When orthorhombic La4Ti2N4Te3S [Amm2, No. 38] is calculated with r2SCAN, the ΔHf is -1.86 eV/atom.
We ran PBEsol on orthorhombic Ta3NbCo8 [Imm2, No. 44] and found that its ΔHf is -0.24 eV/atom.
We ran AM05 on Ag2AuSn [Cmcm] (remark: doubtful: it includes the strain energy of another functional's geometry) and found that its ΔHf is -0.01 eV/atom.
We ran PET-OMAD-S (machine-learned potential) on orthorhombic Sc3AlN4 [Pmmn, No. 59] and found that its ΔHf is -1.84 eV/atom.
When hexagonal Hf6CuTe2 [P-62m, No. 189] is calculated with vdW-DF3-opt1 (remark: doubtful: it includes the strain energy of another functional's geometry), the ΔHf is -0.40 eV/atom.
When rhombohedral Ca4Pt3 [R-3m, No. 166] is calculated with r2SCAN, the ΔHf is -0.90 eV/atom.
When L10 VRh is calculated with PBEsol, the ΔHf is -0.38 eV/atom.
We ran PET-OMat-S (machine-learned potential) on rhombohedral Ba2Pt6GaAs [R-3m, No. 166] and found that its ΔHf is -0.67 eV/atom.
When orthorhombic HfZr2TiN2 [Amm2, No. 38] is calculated with MACE-MPA-0 (machine-learned potential), the ΔHf is -1.25 eV/atom.
When orthorhombic InAl2Ga2Sb5 [Imm2, No. 44] is calculated with r2SCAN, the ΔHf is -0.23 eV/atom.
We ran rev-vdW-DF2 on monoclinic W2S2SeTe [Cm, No. 8] and found that its ΔHf is -0.61 eV/atom.
We ran PET-OMAD-S+D3(BJ) (machine-learned potential) on monoclinic Ba2Ga2Al2Se7S [Cm, No. 8] and found that its ΔHf is -1.18 eV/atom.
We ran PBEsol on monoclinic Rb2CaZn2Se2S2 [Cm, No. 8] and found that its ΔHf is -1.23 eV/atom.
We ran OFR2 on Ta3V5Mo4Os4 [P-43m] (remark: doubtful: it includes the strain energy of another functional's geometry) and found that its ΔHf is -0.33 eV/atom.
We ran PET-OMat-S (machine-learned potential) on tetragonal Al2TeSe4 [I4/m, No. 87] and found that its ΔHf is -0.62 eV/atom.
When C54 RuAl2 is calculated with r2SCAN, the ΔHf is -0.77 eV/atom.